First-principles data

Within PBE0-D3(BJ)/SMD//B3LYP-D4, the aqueous-phase Ge–Ge cleavage reaction of GeH2(OH)-GeH3 (a cluster model for Ge) with HF (associative attack at 1 molar etchant, with 3 more water molecules included explicitly) (remark: this method missed its lab check) is found to have a relative Gibbs energy of the pre-reactive complex (25 °C, separated reactants as zero) of 13.1 kJ mol⁻¹, a Gibbs activation energy ΔG‡ of TS1 measured from the separate reactants (4 H transfers with formation of the Ge-F bond, 25 °C) of 63.4 kJ mol⁻¹, a free-energy difference at 25 °C (first intermediate, an adduct, minus separated reactants) of 14.2 kJ mol⁻¹, a G_rel of intermediate 2 after bond scission and attachment of a new group to the center (25 °C, reference: separated reactants) of 139.5 kJ mol⁻¹ and a Gibbs free energy change from the separated reactants to the product complex at 25 °C of 14.8 kJ mol⁻¹.
Within scalar-relativistic PBE0, the isolated neutral Ca–Y diatomic system (CM-frame energies, classical scattering off the repulsive wall of the lowest electronic state found) (remark: not checked against measurements) is found to have a transport cross-section σtr at E = 100 eV of 4.31 Å², a transport cross-section σtr at E = 300 eV of 2.54 Å², a transport cross-section σtr at E = 1000 eV of 1.28 Å² and a transport cross-section σtr at E = 3000 eV of 0.612 Å².